formula; space group; case; functional; remark; result; measured
Cd2SSe; P-4m2; -1.2% biaxial strain in the (001) plane; Stillinger-Weber (force field); -; volume per atom 25.8 Å³ per atom; -
BN2Na3; P21/c; +1.6% biaxial strain in the (100) plane, other dimensions held; DFT (PBEsol); -; "mh* (harmonic average over directions) 3.493 m₀; energy difference ΔE with respect to the unstrained lattice 2.086 meV per atom; average in-plane normal stress (+ tensile, − compressive) 1.593 GPa"; -
lithium indium antimonide (Li2InSb); P4/mmm; +2.4% biaxial strain in the (001) plane; DFT (PBEsol); -; electronic DOS in a window of about ±0.2 eV centered on the Fermi energy 0.307 states/eV per atom; -
strontium titanium tin oxide (Sr2TiSnO6); P4/mmm; -; DFT (PBE); -; ΔEf -2.72 eV per atom; -
lanthanum scandium aluminum oxide (La2ScAlO6); P4/mmm; -; DFT (PBEsol); -; ΔEf -3.39 eV per atom; -
TaNiGe2Si2; F222; -; PET-OMat-S (machine-learned potential); without LO-TO splitting; highest-frequency Γ mode without LO–TO splitting 317 cm-1; -
cubic BaO3Ti; Pm-3m; -; GLLB-SC; -; computed smallest direct gap 3.723 eV; band gap 3.41 eV (thermal gap from high-temperature equilibrium conductivity (above 600 C), conductivity minimum vs PO2)
MgZr2O5; Cmcm; at 5 GPa; PET-MAD-S 1.6 (machine-learned potential); -; volume per atom 13.0 Å³ per atom; -